Within hybrid DFT (HSE06), Ga2BN2As (Imm2) (remark: doubtful) is found to have an electron effective mass m* of 0.32 m_0.

The (110) surface of dysprosium sulfide DyS (Fm-3m) (3.9 Å thick film) was studied in DFT (r2SCAN) (remark: not the ground state), where its surface energy per unit area equals 1.04 J m⁻².

Within DFT (PBEsol), the (100) surface of Nb2WSi2 (P4/mbm) (9.8 Å film) is found to have a surface energy per unit area of 2.65 J m⁻².

Neutral interstitial yttrium in Y-Nb-Sn compound YNbSn (P4/nmm) (simulation box of 24 atoms) was studied in DFT (r2SCAN), where its electronic density of states near the Fermi level (within about 0.4 eV) equals 0.642 states/eV per atom.

Lutetium at the barium position in rhombohedral BaBiO3 (site fraction 1/6) was studied in PET-OMAD-S (machine-learned potential), where its energy of substitution equals 0.32 eV.

The (0001) surface of Mg-Sc-Pd compound Mg2ScPd2 (P-3m1) (11.0 Å thick film) was studied in TM, where its theoretical band gap equals 0.00 eV.

Neutral boron at an interstitial site in Sr-Zn-In compound Sr4ZnIn (P4/mmm) (simulation box of 24 atoms) was studied in DFT (r2SCAN), where its maximum host-atom displacement equals 0.420 angstrom.

Within hybrid DFT (HSE06), antimony at the selenium position in silver cadmium gallium selenide AgCd2GaSe4 (I-42m) (site fraction 1/16) is found to have a theoretical maximum bandgap in the neighbourhood of the Fermi energy of 0.430 eV, a theoretical energy of the lowest unoccupied state relative to the highest occupied state of 0.430 eV, a total spin magnetic moment of the cell of 1 μ_B and a largest single-site spin moment (m_max) of 0.268 μ_B. Experiment gives undoped AgCd2GaSe4 (phase not stated) a band gap of 1.74 eV (77 K, approximate value).

Within DFT (r2SCAN), chlorine at the sulfur position (next to 2 Ac, 1 La and 3 Rb) in rubidium actinium lanthanum sulfide Rb2AcLaS4 (P2/m) (site fraction 1/16) is found to have an a-axis lattice constant of 7.591 angstrom, a unit cell dimension b of 4.375 angstrom, a c of 8.075 angstrom, an avg. dopant–NN distance (6 neighbors) of 3.266 angstrom and a volumetric strain based on volume per atom of -0.498 %.

Manganese at the tin position in palladium tin selenide Pd5SnSe (P4/mmm) (site fraction 1/4) was studied in DFT (PBEsol), where its electronic density of states near the Fermi level (within about 0.4 eV) equals 0.519 states/eV per atom, its spin polarization near E_F equals -1.37 %, its total spin magnetic moment of the cell equals 4.751 μ_B and its largest single-site spin moment (m_max) equals 4.180 μ_B.

Within HSE06+D3, TaO2I (Cmcm) is found to have a theoretical band gap of 1.55 eV.

Within DFT (r2SCAN), a neutral Hf-on-Zr antisite (next to 4 C and 2 N) in HfZrCN (I-4m2) (32-atom cell) is found to have an avg. 1NN radial relaxation around the defect (+ outward, − inward) of -0.018 angstrom and a maximum host-atom displacement of 0.024 angstrom.